Crystal, Space group, System, Method, Remark, Result
magnesium orthovanadate, Cmce, Ge replacing vanadium (Ge(V)), "r2SCAN, against HSE06's band edges", -, "defect's donor level, below the conduction-band bottom 4.02 eV; peak of the defect's emission 2.91 eV; defect's classical barrier to capture 3.29 eV"
post-perovskite MgGeO3, Cmcm, interstitial Al, a hydrogen-like model (on r2SCAN's band mass), a hydrogen-like estimate, "defect's donor level, below the conduction-band bottom 0.01 eV"
MgHg3Se4, P-43m, Na at an interstitial site (Na(i)), a hydrogen-like model (on r2SCAN+rVV10's band mass), a hydrogen-like estimate, "defect's donor level, below the conduction-band bottom 0.00 eV; defect's deepest level, from the nearer band edge 0.00 eV"
Ag3InGa2Se6, I-4, Cr replacing Ga (CrGa), "r2SCAN+rVV10, against HSE06's band edges", -, "defect's donor level, below the conduction-band bottom 0.78 eV; defect's acceptor level, above the valence-band top 1.16 eV; defect's deepest level, from the nearer band edge 0.48 eV"
FeSi-type RuSi, P213, interstitial F, "r2SCAN, against HSE06's band edges", -, "defect's donor level, below the conduction-band bottom 0.12 eV; defect's deepest level, from the nearer band edge 0.12 eV"
wolframite-type magnesium molybdate, -, Co at an interstitial site (Co(i)), "r2SCAN, against HSE06's band edges", -, "defect's donor level, below the conduction-band bottom 0.38 eV"
arsenic monosulfide, Pbcn, Na at an interstitial site (Na(i)), "r2SCAN+rVV10, against HSE06's band edges", -, "defect's donor level, below the conduction-band bottom 0.31 eV; defect's acceptor level, above the valence-band top 0.90 eV; defect's deepest level, from the nearer band edge 0.31 eV"
ν-dysprosium borate, P-1, Cl at an interstitial site (Cl(i)), "r2SCAN, against HSE06's band edges", 4f levels left out, "defect's donor level, below the conduction-band bottom 5.13 eV; defect's acceptor level, above the valence-band top 2.14 eV; defect's deepest level, from the nearer band edge 2.14 eV"
InAsSe3, Cmc21, native Se interstitial (Se(i)), "r2SCAN+rVV10, against HSE06's band edges", -, "defect's donor level, below the conduction-band bottom 0.89 eV; defect's deepest level, from the nearer band edge 0.33 eV"
α-bismuth tantalate, -, Sb replacing Bi (SbBi), "r2SCAN, against HSE06's band edges", -, "defect's donor level, below the conduction-band bottom 3.39 eV"
Zn4Se3S, R3m, interstitial Ga, "r2SCAN, against HSE06's band edges", -, "defect's donor level, below the conduction-band bottom 0.21 eV; defect's acceptor level, above the valence-band top 2.26 eV; defect's deepest level, from the nearer band edge 0.67 eV"
strontium orthogermanate, Pna21, Ga at an interstitial site (Ga(i)), "r2SCAN, against HSE06's band edges", -, "defect's donor level, below the conduction-band bottom 1.36 eV; defect's acceptor level, above the valence-band top 4.11 eV; defect's deepest level, from the nearer band edge 2.49 eV"